vacuum-separated Hf₀.₅Zr₀.₅O₂ (010) slab containing 8 cation planes and constructed from the non-centrosymmetric orthorhombic structure (space group Pca2_1), polar direction c, Hf/Zr/Hf/Zr plane sequence, each surface loses 2 O per 27 Å² cell and gains 2 F per O lost / LDA on r2SCAN+rVV10 geometries (remark: not checked against measurements) / surface energy σ (mean of both faces, relative to the crystal and free HF and H2O at 0 K): -1.11 J/m² / E − E_ref (ref.: bulk monoclinic P21/c with isolated HF and H₂O at 0 K): -187.6 meV per cation / bulk energy difference ΔE, parent phase minus monoclinic (P21/c) phase: 43.3 meV per cation / reaction energy relative to the bare film per O replaced by 2 F, consuming HF and releasing H₂O (negative if favorable): -2.601 eV / absolute difference in E_vac between the top and bottom surfaces: 0.00 eV
isolated slab with 5 metal-atom layers built from bulk P42/nmc HfO₂ in the (110) orientation, pristine surface, fixed symmetry, indexed using lattice parameters 3.6, 3.6 and 5.2 Å / PBEsol in Quantum ESPRESSO on r2SCAN+rVV10 geometries (remark: not checked against measurements; keeps its phase only while its symmetry is held) / surface energy σ (mean of both faces): 2.02 J/m²